According to r²SCAN, NiTbGe$_3$ (space group Cmmm) has an imaginary part of the dielectric constant due to interband transitions at 3 eV of 15 and an imaginary part of the dielectric constant due to interband transitions at 5 eV of 11.

According to r²SCAN, AlSc$_6$Sb$_2$ (space group P-62m) has an imaginary part of the dielectric constant due to interband transitions at 3 eV of 11 and an imaginary part of the dielectric constant due to interband transitions at 5 eV of 7.3.

According to r²SCAN, Ni$_4$CaB$_4$ (space group P4$_2$/n) has an imaginary part of the dielectric constant due to interband transitions at 0.5 eV of 65, an imaginary part of the dielectric constant due to interband transitions at 0.75 eV of 43, an imaginary part of the dielectric constant due to interband transitions at 1 eV of 31, an imaginary part of the dielectric constant due to interband transitions at 1.25 eV of 21, an imaginary part of the dielectric constant due to interband transitions at 1.5 eV of 14 and an imaginary part of the dielectric constant due to interband transitions at 2 eV of 14.

According to r²SCAN, Pd$_3$CaSi$_2$ (space group P6/mmm) has an imaginary part of the dielectric constant due to interband transitions at 3 eV of 6.4 and an imaginary part of the dielectric constant due to interband transitions at 5 eV of 5.8.

According to r²SCAN, Al$_{10}$Co$_2$La (space group Cmcm) has an imaginary part of the dielectric constant due to interband transitions at 3 eV of 24 and an imaginary part of the dielectric constant due to interband transitions at 5 eV of 7.9.

According to r²SCAN, TiScO (space group P4/nmm) has an imaginary part of the dielectric constant due to interband transitions at 0.5 eV of 68, an imaginary part of the dielectric constant due to interband transitions at 0.75 eV of 49, an imaginary part of the dielectric constant due to interband transitions at 1 eV of 38, an imaginary part of the dielectric constant due to interband transitions at 1.25 eV of 25, an imaginary part of the dielectric constant due to interband transitions at 1.5 eV of 16 and an imaginary part of the dielectric constant due to interband transitions at 2 eV of 9.2.

According to r²SCAN, GaZn$_2$Pd$_4$Hf (space group P4/mmm) has an imaginary part of the dielectric constant due to interband transitions at 3 eV of 14 and an imaginary part of the dielectric constant due to interband transitions at 5 eV of 8.4.

At the r²SCAN level, GaAu$_2$Y (space group R-3m) shows an imaginary part of the dielectric constant due to interband transitions at 0.5 eV of 69, an imaginary part of the dielectric constant due to interband transitions at 0.75 eV of 60, an imaginary part of the dielectric constant due to interband transitions at 1 eV of 32, an imaginary part of the dielectric constant due to interband transitions at 1.25 eV of 21, an imaginary part of the dielectric constant due to interband transitions at 1.5 eV of 16 and an imaginary part of the dielectric constant due to interband transitions at 2 eV of 7.3.